Calculated properties

According to r2SCAN on r2SCAN+rVV10 geometries, an unsupported 8-cation-layer (101) slab cleaved from ferroelectric o-Hf₀.₅Zr₀.₅O₂ (Pca21) (polar axis c, Hf and Zr in alternate planes, bare) (remark: not checked against measurements; includes the effect of the field from its faces' net charge) has a surface excess energy per unit area relative to the parent crystal, averaged over both sides of 1.951 J/m^2 and an energy measured from that of the bulk P21/c monoclinic structure of 614.8 meV per cation. At the PBEsol on r2SCAN+rVV10 geometries level, an unsupported 10-cation-layer (011) slab cleaved from ferroelectric o-ZrO₂ (Pca21) (polar axis c, bare, faces named by its polarization as cut) (remark: not checked against measurements; the film left that phase as it relaxed, and what it became depends on the search) shows a surface excess energy per unit area relative to the parent crystal, averaged over both sides of 1.224 J/m^2, an energy measured from that of the bulk P21/c monoclinic structure of 341.3 meV per cation and a vacuum-level shift on going from the negatively to the positively polarised face of 0.00 eV.